Within DFT (LDA), the (010) face of CaZrO3 in Cmcm (20.7 Å film) is found to have a theoretical smallest direct gap of 1.907 eV.

A tin-on-titanium substitution (site 1 of 2) in HfTi2Cr2N5 in R3m (1 in 8) was studied in DFT-PBEsol, where its lattice constant a equals 3.042 Å, its lattice constant c equals 35.85 Å, its mean distance from the doped site to its 6 nearest neighbours equals 2.161 Å and its change in volume per atom equals 1.594 %.

Within MS-B86bl, MgNiSi in P4/nmm is found to have a density of states within about 0.4 eV of the Fermi level of 0.505 states/eV per atom.

A palladium-on-calcium substitution in cubic CaSiO3 perovskite (12.5% Pd) was studied in PBE0-1/3, where its net spin moment of the cell equals 2 μB and its largest spin moment on one atom equals 1.605 μB.

Within N12, TiPd2 in I4/mmm is found to have a density of states within about 0.4 eV of the Fermi level of 0.668 states/eV per atom.

PbCd2Te3 in Cm was studied in DFT-HSE06, where its lattice constant a equals 7.952 Å, its lattice constant b equals 4.591 Å and its lattice constant c equals 23.90 Å.

Within CHGNet 0.3.0 (machine-learned potential), the (010) face of Pb5SnS6 in C2/m (6.2 Å film) is found to have a surface energy of 0.2 J/m².

Within DFT-PBEsol, CdIn4As4Se in R3m is found to have a bulk modulus of 55 GPa.

TaWN in P4/nmm was studied in r²SCAN+SOC, where its density of states within about 0.2 eV of the Fermi level equals 0.245 states/eV per atom.

The (100) face of CaMgCu in Pbcm (11.4 Å film) was studied in DFT-HSE06 (remark: doubtful: it includes the strain energy of another functional's geometry), where its surface energy equals 0.6 J/m².

HfNiAl in P-62m was studied in PET-OMat-S (machine-learned potential), where its volume equals 16 Å³ per atom.

Within HSE12s, a beryllium-on-tin substitution in RuSn2 in I4/mcm (1 in 16) is found to have a density of states within about 0.4 eV of the Fermi level of 0.455 states/eV per atom.

Mg2Pd3Sb in P-3m1 was studied in HSEsol+SOC, where its theoretical band gap equals 0.0 eV.

IrFe6Ru2 in Immm was studied in PET-OMat-S (machine-learned potential), where its formation energy equals 0.1 eV per atom.

Within PET-OMAD-S (machine-learned potential), LaScPt2Ge2 in P-3m1 is found to have a lowest optical phonon at the zone centre (negative if imaginary) of 32.64 cm⁻¹.

Within r²SCAN+rVV10, Cd3PbS4 in Pm-3m is found to have a volume of 22 Å³ per atom.

A neutral missing zinc atom in Cu2ZnAlSe4 in I-42m (32-atom cell) was studied in DFT-r2SCAN, where its mean outward shift of the defect site's first shell of neighbours equals -0.103 Å and its largest shift of a host atom equals 0.108 Å.

Within DFT-PBEsol, Ca2Cu3Ga in P63/mmc is found to have a formation energy of -0.2 eV per atom.

Within SCAN+rVV10, the (101) surface of Ag2TeI4 in I4/m (11.0 Å film) is found to have an electron affinity of 4.0 eV.

Within DFT-PBEsol, a scandium-on-vanadium substitution in C15 Laves phase TaV2 (1 in 16) is found to have a substitution energy of 2.1 eV.

Within r²SCAN+D3(BJ), a copper-on-zinc substitution in Be3ZnSe4 in P-43m (1 in 8) is found to have a theoretical widest gap near the Fermi level of 2.847 eV and a theoretical gap between filled and empty levels of 0.000 eV.

Within AM05, a neutral carbon self-interstitial in YPt2B2C in I4/mmm (30-atom cell) is found to have a density of states within about 0.4 eV of the Fermi level of 0.274 states/eV per atom.

A bromine-on-selenium substitution (6-fold site) in As8Se3 in R-3m (1 in 12) was studied in r²SCAN+D3(BJ) (remark: doubtful: this method may have relaxed the cell to another structure than the given one), where its density of states within about 0.4 eV of the Fermi level equals 0.129 states/eV per atom.

HfTiPt2S8 in P2/m was studied in HSE06+D3, where its theoretical band gap equals 1.4 eV.